{"compound": "Ni3Sn(PO4)4", "space_group": "Pm", "system": "(001) surface, ending in O over P, O, 2 O, Ni, Ni, 2 O, O, P, O, O, P, O, 2 O and Sn, from the bulk band edges", "method": "HSE", "remark": "The electron affinity lies outside the usual range, so it may be wrong", "E_vac − E_CBM [eV]": 7.63}
{"compound": "Rb2CuBr2Cl2(110) slab", "space_group": "Cmce, no. 64", "system": "terminated by Cl over Br", "method": "r2SCAN+rVV10", "Cu magnetic moment (topmost sites, within atomic spheres) [Bohr magnetons]": 0.55}
{"compound": "C6H5Br3Se(010) slab", "space_group": "C2/c, no. 15", "system": "terminated by 2 H over 2 H, 4 C, C2H2, C2H2 and 4 C", "method": "r2SCAN+rVV10", "surface energy σ [J/m2]": 0.12}
{"compound": "Sr2YAg5S6", "space_group": "C2/m, no. 12", "system": "Li-for-Sr substitution (Li_Sr)", "method": "HSE", "acceptor ionization energy (0/1-) [eV]": 0.06, "(0/1-) thermodynamic transition level below the conduction band edge [eV]": 2.23}